First-principles data

| formula | symmetry | system | method | remark | result |
|---|---|---|---|---|---|
| Au2SnSb | R-3m | (11-20) in-plane biaxial strain of -1.5% | r²SCAN+rVV10 | - | DOS within ~0.2 eV of EF 0.435 states/eV per atom; mean magnitude of the group velocity on the Fermi surface 10.73 10⁵ m/s; strain energy 3.546 meV/atom; average in-plane stress (σxx + σyy)/2 (tensile > 0) -1.718 GPa |
| La2InCu | Fm-3m | - | MACE-MPA-0 (machine-learned potential) | - | atomic volume 28.2 Å^3/atom |
| TiMnRhGe | F-43m | - | DFT-LDA | - | bulk modulus K 243 GPa |
| Rh7Ga | Fm-3m | - | DFT-LDA | doubtful: it includes the strain energy of another functional's geometry | formation energy -0.15 eV per atom |